Calculated properties

1. WMoS4 [Pm], sheet, 4 layers: PBE+D3(BJ) mean distance to the nearest neighbour 2.403 Å, height between the outermost atoms 21.23 Å, mean spacing of the layers 6.031 Å
2. fcc cobalt, (111)-oriented surface, 8.1 Å slab: PBE mean distance to the nearest neighbour 2.426 Å, distance between the film's outermost nuclei 6.003 Å, shortest distance between two atoms 2.426 Å
3. BaBiBrO2 [I4mm], (100)-oriented surface, 6.1 Å slab: PBEsol mean distance to the nearest neighbour 2.423 Å, distance between the film's outermost nuclei 4.837 Å, shortest distance between two atoms 2.103 Å
4. ferroelectric LiNbO3 [R3c], (11-20) surface, 7.6 Å film: LDA mean distance to the nearest neighbour 1.871 Å, distance between the film's outermost nuclei 7.729 Å, shortest distance between two atoms 1.757 Å
5. Cd4SSe3 [Cm], (010)-oriented surface, 10.6 Å slab: PBEsol mean distance to the nearest neighbour 2.547 Å, distance between the film's outermost nuclei 8.966 Å, shortest distance between two atoms 2.440 Å
6. Co2NiSi6 [P-3m1], (11-20)-oriented surface, 7.5 Å slab: LDA mean distance to the nearest neighbour 2.274 Å, distance between the film's outermost nuclei 5.729 Å, shortest distance between two atoms 2.241 Å
7. CN2Nb3 [Amm2], (010)-oriented surface, 13.7 Å slab: r²SCAN mean distance to the nearest neighbour 2.062 Å, distance between the film's outermost nuclei 12.78 Å, shortest distance between two atoms 1.976 Å
8. trigonal tellurium, (0001)-oriented surface, 14.0 Å slab: PBEsol (remark: doubtful) mean distance to the nearest neighbour 2.849 Å, shortest distance between two atoms 2.785 Å
9. β-tin nitride [P6_3/m], (0001)-oriented surface, 3.5 Å slab: PBE mean distance to the nearest neighbour 2.037 Å, distance between the film's outermost nuclei 3.041 Å, shortest distance between two atoms 2.023 Å
10. HfMoSi [Pnma], (001)-oriented surface, 12.2 Å slab: PBEsol mean distance to the nearest neighbour 2.564 Å, distance between the film's outermost nuclei 10.55 Å, shortest distance between two atoms 2.474 Å
11. FeCoTe2 [P-4m2], sheet, 1 layer: rev-vdW-DF2 (remark: doubtful) mean distance to the nearest neighbour 2.465 Å, height between the outermost atoms 3.170 Å, lattice constant a 3.776 Å
12. 3R-NbS2 [R3m], sheet, 1 layer: PBE+D3(BJ) mean distance to the nearest neighbour 2.471 Å, height between the outermost atoms 3.133 Å, lattice constant a 3.310 Å
13. cubic tin dioxide [Pa-3], (001)-oriented surface, 10.3 Å slab: PBE mean distance to the nearest neighbour 2.059 Å, distance between the film's outermost nuclei 9.554 Å, shortest distance between two atoms 1.995 Å
14. CrP2Se8V [C2], sheet, 1 layer thick: rVV10 mean distance to the nearest neighbour 2.310 Å, height between the outermost atoms 4.016 Å, lattice constant a 7.657 Å, lattice constant b 11.70 Å
15. Mo5Ta [Cmmm], (010)-oriented surface, 6.7 Å slab: PBE mean distance to the nearest neighbour 2.712 Å, distance between the film's outermost nuclei 4.488 Å, shortest distance between two atoms 2.672 Å
16. CMo2N3Ti2 [Imm2], (100)-oriented surface, 5.7 Å slab: PBEsol mean distance to the nearest neighbour 2.015 Å, distance between the film's outermost nuclei 4.151 Å, shortest distance between two atoms 1.988 Å
17. CoOPtSe [R3m], (11-20)-oriented surface, 4.7 Å slab: PBE mean distance to the nearest neighbour 2.020 Å, distance between the film's outermost nuclei 3.697 Å, shortest distance between two atoms 1.860 Å
18. AuInSn, (110) film, about 9 Å thick, with Ag for the outermost In: PBE mean distance to the nearest neighbour 2.809 Å, height between the outermost atoms 7.762 Å, distance from a replaced site to the nearest atom of the rest of the film 2.807 Å
19. tetragonal lanthanum oxychloride, (100)-oriented surface, 8.1 Å slab: PBEsol mean distance to the nearest neighbour 2.523 Å, distance between the film's outermost nuclei 6.185 Å, shortest distance between two atoms 2.249 Å
20. calcium digermanide [P-3m1], (11-20)-oriented surface, 10.1 Å slab: PBE mean distance to the nearest neighbour 2.730 Å, distance between the film's outermost nuclei 8.624 Å, shortest distance between two atoms 2.511 Å
21. AlGaNi2 [Fm-3m], (110)-oriented surface, 4.1 Å slab: r²SCAN mean distance to the nearest neighbour 2.466 Å, distance between the film's outermost nuclei 2.243 Å, shortest distance between two atoms 2.458 Å
22. cadmium tin arsenide [R-3m], (11-20)-oriented surface, 8.0 Å slab: r²SCAN mean distance to the nearest neighbour 2.702 Å, distance between the film's outermost nuclei 6.100 Å, shortest distance between two atoms 2.685 Å
23. ZrTe5 [Cmcm], sheet, 2 layers: PBE+D3(BJ) mean distance to the nearest neighbour 2.903 Å, height between the outermost atoms 12.45 Å, mean spacing of the layers 7.176 Å
24. SSeSn [Cm], sheet, 1 layer thick: r²SCAN+D3(BJ) mean distance to the nearest neighbour 2.615 Å, height between the outermost atoms 3.271 Å, lattice constant a 3.741 Å, lattice constant b 19.39 Å